DFT results

1. W11MoO36 (space group P1): r2SCAN+rVV10 formation energy -2.31 eV/atom
2. PbMg24Zn7Te32 (space group P-43m): HSEsol net magnetic moment 0.00 μB/atom